Computed values

formula; space group; method; magnetization M [μB/atom]
Ni2MgGd2; No. 127; r2SCAN; 0.00